## amorphous InGaZnO4 (cooled at 270 K/ps), O atom (bonded to 2 In and 1 Zn; to 2 In and 2 Zn without the defect; 2.90 Å from the defect) at an O vacancy (charge +2; the missing O was bonded to 1 In, 1 Ga and 1 Zn; nearest metals Zn at 1.7 Å, In at 2.1 Å, Ga at 2.9 Å, Zn at 3.2 Å and Zn at 3.5 Å)
r2SCAN meta-GGA results
remark: not checked against measurements; a learned potential made the glass; includes a lasting rearrangement of the glass; without the cell's charged background, about 0.2 eV higher per unit of positive charge; with the core hole its sign may differ
O 1s BE shift (initial state only) vs. mean O BE of the defect-free film: 0.20 eV
defect-induced initial-state shift in the O 1s binding energy of the same atom: 0.79 eV